Formula, Space group, System, Theory, Remark, Result, expt.
Se1 Sn1 Te3 Zn2, Cm, -, r²SCAN, -, calculated VBM–CBM gap 0.2 eV, -
Cs1 F1 H1, C2/m, P = 1.5 GPa, SOGGA, -, lowest optical-branch frequency at the BZ center (negative for an imaginary mode) 35.33 cm-1; mean high-frequency relative permittivity 2.420; polarization-averaged long-wavelength refractive index 1.556, -
N1 V2 Zn1, P6₃/mmc, -, GGA-PBEsol, -, "elastic constant C33 299.7 GPa; elastic constant C44 112.4 GPa; Poisson's ratio (Voigt–Reuss–Hill average) 0.238; speed of sound (longitudinal, polycrystalline) 7.164 km/s; speed of sound (shear waves, polycrystal) 4.202 km/s; Debye temperature from elastic constants 617.3 K", -
ordered Sn₀.₅Si₀.₂₅Ge₀.₂₅O₂, I-4m2, -, SevenNet-0 (machine-learned potential), -, V/N 12 Å^3/atom, -
Cu2Sb-type MnAlGe, P4/nmm, -, r2SCAN+rVV10, -, magnetic moment 0.8 Bohr magnetons per atom, "saturation moment per atom = 0.567 μB (Cu2Sb type, spontaneous moment)"
Al1 La1 Pt2, R-3m, -, WC+SOC, -, electronic density of states near the Fermi level (within about 0.2 eV) 0.518 states/eV per atom; average band velocity magnitude at E_F 4.999 10⁵ m/s, -
Cd1 H6 Na1 Sc1, P-6, -, HSE, -, calculated VBM–CBM gap 3.1 eV, -
ordered MgS₀.₂Se₀.₈, R3m, -, GGA-PBEsol, -, Debye temperature from elastic constants 256.4 K, -
Br1 Cl3 Cs1 O1 V1, P1, -, r²SCAN, -, mean shortest distance from Br to any other atom 2.417 angstrom, -
zinc-blende boron nitride, -, -2.4% [001] uniaxial strain, non-SCC DFTB (tight binding), -, ΔE vs. the undeformed cell 7.270 meV per atom; tension-positive uniaxial stress -15.38 GPa, -
MnO, Cmc21, -, OFR2, -, magnetic moment 0.0 Bohr magnetons per atom, -
α-tin monosulfide, Pnma, -1% isotropic strain within the (100) plane, GGA-PBEsol, doubtful: it relaxed to a cell whose proportions differ from the given one's by over 8%, calculated VBM–CBM gap 0.3 eV, "unstrained SnS (herzenbergite, Pnma): band gap = 1.1 eV (indirect)"
Sr4ZnCd, Cmmm, -, vdW-DF-C09, -, V/N 35 Å^3/atom, -
ordered MnAlSi₀.₇₅Ge₀.₂₅, I4mm, -, r²SCAN, -, electronic density of states near the Fermi level (within about 0.4 eV) 0.314 states/eV per atom; spin polarization near the Fermi level 25.69 %; highest Γ-point phonon frequency of the simulation cell 412.5 cm-1; maximum site-projected spin moment 2.372 μ_B; ΔH_mix relative to MnAlGe (P4/nmm) and MnAlSi (P4/nmm) 3.276 meV per atom, -
C4 Ta1 Ti1 V2, R3m, -, HISS, -, electronic density of states near the Fermi level (within about 0.2 eV) 0.287 states/eV per atom, -
As2 Be2 Zn1, P3m1, -, PET-OMat-S (machine-learned potential), -, VRH shear modulus G 26.86 GPa; Young's modulus E in the Hill approximation 69.61 GPa; elastic constant C11 127.3 GPa; elastic constant C12 55.23 GPa; elastic constant C13 20.00 GPa; elastic constant C33 86.77 GPa, -